Calculated properties

tetragonal La$_2$Rh$_3$AuAs$_4$ (space group No. 115) was studied in DFT (r2SCAN), where its 5d-projected local density of states at the Fermi level per eV per lanthanum atom equals 0.35, its 4f-projected local density of states at the Fermi level per eV per lanthanum atom equals 0.098, its 4d-projected local density of states at the Fermi level per eV per rhodium atom equals 0.65, its 5d-projected local density of states at the Fermi level per eV per gold atom equals 0.14, its 4s-projected local density of states at the Fermi level per eV per arsenic atom equals 0.063 and its 4p-projected local density of states at the Fermi level per eV per arsenic atom equals 0.30.